Formula & Case & Theory & Remark & Mean ICOHP of the intact O–Mg back bonds before modification, for surface O bonded to 1 H of the added atoms [eV] & ICOHP_avg,after of retained O–Mg back bonds for surface O coordinated by 1 added H [eV] \\
\hline
clean (100) surface of MgO following HF adsorption to a coverage of 17.0 molecules/nm² & surface area of 1.41 nm² per cell & r2SCAN+rVV10 & a rebuilt layer, which a real surface needn't reach; from a provisional projection & -1.41 & -1.24 \\